Crystal & Case & Functional & Remark & m_spin(coated FM slab) − m_spin(uncoated FM slab) [μB per molecule] \\
\hline
bare (0001)-oriented cobalt surface & ordered monolayer of the carboxylic acid C5H10O2 (R-COOH → RCOO* + ½ H2, R = butyl), 5.44 molecules per nm², 2 per cell & BEEF-vdW on rev-vdW-DF2 geometries & not checked against measurements; uncertain by about 0.2 μB & 0.0 \\